Calculated properties

DFT (r2SCAN) run on YGa15Al16As32 in I-42m, (103) surface (remark: may be polar) finished: surface energy per unit area = 1.0 J/m^2
DFT (r2SCAN) run on Ga1 Hf1 Rh2(112) surface in I4/mmm finished: surface energy per unit area = 1.8 J/m^2